Calculated properties

Calculations on the (010) surface plane of Br$_{5}$Te$_{4}$U (#2) (Br termination above Br, Br and Br, from the bulk band edges) with r2SCAN+rVV10 yield an ionization potential of 6.0 eV.
With r2SCAN+rVV10, we obtain for the (102) surface plane of Ba$_{2}$In$_{5}$P$_{5}$ (#62) (2 In termination above 2 P, from the bulk band edges) an ionization potential of 3.6 eV.
Calculations on the (011) surface of Ag2PdO2 (Immm) (ending in Ag over O, from the bulk band edges) with HSE06 yield an ionization potential of 6.1 eV.
Calculations on the (001) surface plane of Sr$_{2}$SnO$_{4}$ (strontium orthostannate) (#138) (2 O termination above 2 Sr, from the bulk band edges) with r²SCAN yield an ionization potential of 4.6 eV.
With r²SCAN, we obtain for the (010) surface plane of SiO$_{2}$ (silicon dioxide) (#9) (O termination above Si, from the bulk band edges) an ionization potential of 9.5 eV. Experiment gives SiO2 (amorphous) an ionisation energy of 9.4 eV.
Calculations on the (0001) surface plane of FeIrO$_{6}$Zn (#163) (a half-occupied layer of Zn termination above 3 O, from the bulk band edges) with HSE06 yield an ionization potential of 6.6 eV.
With HSE06, we obtain for the (001) surface of BaSc4Si5O17 (P21/m) (ending in 2 O over Ba (out of BaO2), 2 O, 2 Si, Sc2O2, 2 O, 2 O (out of BaO2) and Si, from the bulk band edges) an ionization potential of 8.2 eV.
Calculations on the (001) surface plane of AsFO$_{4}$Zr (#12) (O termination above As, from the bulk band edges) with r²SCAN yield an ionization potential of 10.4 eV.
Calculations on the (110) surface plane of C$_{10}$H$_{12}$FeN$_{6}$O$_{2}$PdS$_{4}$ (#2) (H termination above C, H, HN, C, a half-occupied layer of H, C, H, C, HN and C, from the bulk band edges) with HSE06 yield an ionization potential of 4.7 eV.
With HSE06, we obtain for the (100) surface plane of CsAlBr$_{4}$ (cesium tetrabromoaluminate) (#62) (Br termination above Cs, from the bulk band edges) an ionization potential of 7.2 eV.
With HSE06, we obtain for the (0001) surface plane of ordered Ge$_{0.5}$Si$_{0.5}$O$_{2}$ (#152) (O termination above Si, from the bulk band edges) an ionization potential of 9.9 eV.
With HSE06, we obtain for the (10$\bar{1}$0) surface plane of BaO (barium monoxide) (#194) (BaO termination above BaO, from the bulk band edges) an ionization potential of 3.6 eV. As measured, BaO (Fm-3m) has an ionisation energy of 5 eV (photoemission threshold).
Calculations on the (110) surface plane of Na$_{3}$POS$_{3}$ (sodium trithiophosphate) (#36) (NaS termination above NaS and PO, from the bulk band edges) with HSE06 yield an ionization potential of 6.1 eV.
Calculations on the (10$\bar{1}$0) surface plane of ordered Cd$_{0.2}$Zn$_{0.8}$S (#156) (Cd$_{2}$Zn$_{3}$S$_{5}$ termination above Zn$_{5}$S$_{5}$, from the bulk band edges) with r²SCAN yield an ionization potential of 5.8 eV.
With r2SCAN+rVV10, we obtain for the (001) surface plane of GeTe$_{2}$ (germanium ditelluride) (#122) (2 Te termination above Ge, from the bulk band edges) an ionization potential of 5.1 eV.
Calculations on the (100) surface plane of Cl$_{2}$O$_{3}$SiSr$_{2}$ (#87) (a half-occupied layer of Sr$_{4}$O$_{4}$Cl$_{2}$ termination above Si, from the bulk band edges) with HSE06 yield an ionization potential of 6.6 eV.
With HSE06, we obtain for the (110) surface plane of Sr$_{2}$Ta$_{2}$O$_{7}$ (strontium pyrotantalate) (#63) (SrO termination above O, from the bulk band edges) an ionization potential of 6.2 eV.
With HSE06, we obtain for the (101) surface of LaMnSbO (P4/nmm) (ending in La over MnO, from the bulk band edges) an ionization potential of 3.2 eV.
Calculations on the (010) surface plane of GaScSr$_{2}$Te$_{5}$ (#36) (a half-occupied layer of Te termination above Te, from the bulk band edges) with r2SCAN+rVV10 yield an ionization potential of 5.6 eV.
With HSE06, we obtain for the (110) surface plane of BaO$_{6}$PbSi$_{2}$ (#63) (Pb termination above 2 O, from the bulk band edges) an ionization potential of 6.5 eV.
With HSE06, we obtain for the (110) surface of InGa7Sb8 (F-43m) (ending in Ga4Sb4 over InGa3Sb4, from the bulk band edges) an ionization potential of 4.8 eV.
With r2SCAN+rVV10, we obtain for the (0001) surface of RbTmS2 (R-3m) (ending in half a plane of Rb over S, from the bulk band edges) (remark: The ionisation energy lies outside the usual range, so it may be wrong; 4f levels left out) an ionization potential of 1.7 eV.
With r²SCAN, we obtain for the (0001) surface plane of AlFe$_{4}$Si$_{2}$V (#166) (Fe termination above Si, from the bulk band edges) an ionization potential of 3.7 eV.
Calculations on the (100) surface of Ba2SeO5 (I4mm) (ending in 2 O over Ba2SeO, from the bulk band edges) with HSE06 yield an ionization potential of 6.8 eV.